Calculated properties

| Formula | Case | Method | Remark | Result |
|---|---|---|---|---|
| N vacancy plus H close to the interface between Si3N4 and a polar face of Al0.25Ga0.75N | a-Si3N4, 1.2 Å from interface 1 on metal-polar Al0.25Ga0.75N(0001) | DFT-HSE06 | one site in one model; the passivant doesn't stay bonded at the defect; its depth differs with its charge; not checked against measurements | binding energy (positive if bound) relative to a free H atom (charge +3 before and after) 2.86 eV; binding energy (positive if bound) relative to a free H atom (charge +2 before and after) 3.84 eV; binding energy (positive if bound) relative to a free H atom (Fermi level at the VBM of Al0.25Ga0.75N) 3.71 eV; binding energy (positive if bound) relative to a free H atom (Fermi level at mid-gap of Al0.25Ga0.75N) 2.69 eV |
| defect complex of an oxygen vacancy and an added hydrogen atom near the a-La2O3/a-SiO2 heterointerface | d_int = 2.4 Å (in a-La2O3, from interface #1) | DFT-HSE06 | one site in one model; a lower electronic state wasn't relaxed; a broken-symmetry spin state; includes a wider rearrangement of the stack; not checked against measurements | binding energy (positive if bound) relative to a free H atom (Fermi level at the CBM of amorphous La2O3) 3.22 eV |
| V_N–H complex near the Al2O3/GaN(0001) interface | interface 1 (Al2O3 on Ga-polar GaN(0001)), 4.1 Å into the GaN | HISS | one site in one model; not checked against measurements | binding energy (positive if bound) relative to a free H atom (charge +1 before and after) 1.41 eV; binding energy (positive if bound) relative to a free H atom (charge 0 before and after) 2.45 eV; binding energy (positive if bound) relative to a free H atom (Fermi level at the CBM of GaN) 1.94 eV |
| V_N–H complex near the Al2O3/Al0.25Ga0.75N(0001) interface | interface 1 (Al2O3 on Ga-polar Al0.25Ga0.75N(0001)), 1.5 Å into the Al0.25Ga0.75N | DFT-r2SCAN | one site in one model; includes a wider rearrangement of the stack; not checked against measurements | binding energy (positive if bound) relative to a free H atom (charge 0 before and after) 2.71 eV |